{"compound": "Ti substituting for Al at the Σ5 (310)[001] symmetric tilt grain boundary in CsCl-type RhAl", "system": "substituting on the most compressed Al site, one solute atom per 0.84 nm²", "method": "r2SCAN", "remark": "not checked against measurements", "bulk-to-segregation-site energy difference for the solute, substitutional in bulk RhAl as reference (negative = exothermic segregation) [eV]": -0.34}